DFT results

Sr2BiVO6 (Cmc21)
functional: r2SCAN shifted to the HSE06 gap
direct absorption onset at α = 1 μm⁻¹: 4.22 eV
calculated onset–gap separation (E_onset − E_gap): 0.03 eV
direct absorption onset at α = 10 μm⁻¹: 5.13 eV
absorption coefficient at 589 nm from direct transitions: 0.00 per μm
ideal solar cell efficiency η (thickness L = 0.5 μm, direct absorption): 0.0 %

cesium barium protactinium oxide (CsBaPaO₄) (I4mm)
functional: r2SCAN shifted to the HSE06 gap
direct absorption onset at α = 1 μm⁻¹: 5.34 eV
calculated onset–gap separation (E_onset − E_gap): 0.29 eV
direct absorption onset at α = 10 μm⁻¹: 6.06 eV
absorption coefficient at 589 nm from direct transitions: 0.00 per μm
ideal solar cell efficiency η (thickness L = 0.5 μm, direct absorption): 0.0 %

C₈H₁₄O₅ (P2₁)
functional: r2SCAN+rVV10 shifted to the HSE06 gap
direct absorption onset at α = 1 μm⁻¹: 7.16 eV
calculated onset–gap separation (E_onset − E_gap): 0.21 eV
direct absorption onset at α = 10 μm⁻¹: 8.18 eV
absorption coefficient at 589 nm from direct transitions: 0.00 per μm
ideal solar cell efficiency η (thickness L = 0.5 μm, direct absorption): 0.0 %

barium lead fluoride (Ba₃PbF₈) (I4/mmm)
functional: r2SCAN shifted to the HSE06 gap + spin-orbit coupling
direct absorption onset at α = 1 μm⁻¹: 6.42 eV
calculated onset–gap separation (E_onset − E_gap): 0.10 eV
direct absorption onset at α = 10 μm⁻¹: 6.42 eV
absorption coefficient at 589 nm from direct transitions: 0.00 per μm
ideal solar cell efficiency η (thickness L = 0.5 μm, direct absorption): 0.0 %

Ac₅Bi₂ClO₁₀ (C2/m)
functional: r2SCAN shifted to the HSE06 gap
direct absorption onset at α = 1 μm⁻¹: 4.15 eV
calculated onset–gap separation (E_onset − E_gap): 0.26 eV
direct absorption onset at α = 10 μm⁻¹: 4.48 eV
absorption coefficient at 589 nm from direct transitions: 0.00 per μm
ideal solar cell efficiency η (thickness L = 0.5 μm, direct absorption): 0.0 %

AgTaO2(SeO3) (Pbcm)
functional: r2SCAN shifted to the HSE06 gap
direct absorption onset at α = 1 μm⁻¹: 4.03 eV
calculated onset–gap separation (E_onset − E_gap): 0.40 eV
direct absorption onset at α = 10 μm⁻¹: 5.15 eV
absorption coefficient at 589 nm from direct transitions: 0.00 per μm
ideal solar cell efficiency η (thickness L = 0.5 μm, direct absorption): 0.2 %

calcium titanium oxide (CaTi₂O₅) (C2)
functional: r2SCAN shifted to the HSE06 gap
direct absorption onset at α = 1 μm⁻¹: 4.44 eV
calculated onset–gap separation (E_onset − E_gap): 0.83 eV
direct absorption onset at α = 10 μm⁻¹: 4.77 eV
absorption coefficient at 589 nm from direct transitions: 0.00 per μm
ideal solar cell efficiency η (thickness L = 0.5 μm, direct absorption): 0.0 %

potassium lead lanthanum bromide (KPb₂LaBr₈) (P2/m)
functional: r2SCAN shifted to the HSE06 gap + spin-orbit coupling
direct absorption onset at α = 1 μm⁻¹: 3.59 eV
calculated onset–gap separation (E_onset − E_gap): 0.31 eV
direct absorption onset at α = 10 μm⁻¹: 3.78 eV
absorption coefficient at 589 nm from direct transitions: 0.00 per μm
ideal solar cell efficiency η (thickness L = 0.5 μm, direct absorption): 1.0 %

K₃O₃PSe (P2₁/m)
functional: r2SCAN shifted to the HSE06 gap
direct absorption onset at α = 1 μm⁻¹: 4.70 eV
calculated onset–gap separation (E_onset − E_gap): 0.21 eV
direct absorption onset at α = 10 μm⁻¹: 5.75 eV
absorption coefficient at 589 nm from direct transitions: 0.00 per μm
ideal solar cell efficiency η (thickness L = 0.5 μm, direct absorption): 0.0 %

platinum chromium protactinium oxide (PtCrPaO₆) (P3̄1c)
functional: r2SCAN shifted to the HSE06 gap
direct absorption onset at α = 1 μm⁻¹: 3.44 eV
calculated onset–gap separation (E_onset − E_gap): 0.17 eV
direct absorption onset at α = 10 μm⁻¹: 3.66 eV
absorption coefficient at 589 nm from direct transitions: 0.00 per μm
ideal solar cell efficiency η (thickness L = 0.5 μm, direct absorption): 1.5 %

lead cobalt fluoride (PbCo₂F₈) (I4̄2m)
functional: r2SCAN+U shifted to the HSE06 gap
direct absorption onset at α = 1 μm⁻¹: 3.19 eV
calculated onset–gap separation (E_onset − E_gap): 0.23 eV
direct absorption onset at α = 10 μm⁻¹: 4.23 eV
absorption coefficient at 589 nm from direct transitions: 0.00 per μm
ideal solar cell efficiency η (thickness L = 0.5 μm, direct absorption): 2.5 %

C6H2CaO4S (Pbcm)
functional: r2SCAN+rVV10 shifted to the HSE06 gap
direct absorption onset at α = 1 μm⁻¹: 3.72 eV
calculated onset–gap separation (E_onset − E_gap): 0.05 eV
direct absorption onset at α = 10 μm⁻¹: 3.99 eV
absorption coefficient at 589 nm from direct transitions: 0.00 per μm
ideal solar cell efficiency η (thickness L = 0.5 μm, direct absorption): 0.5 %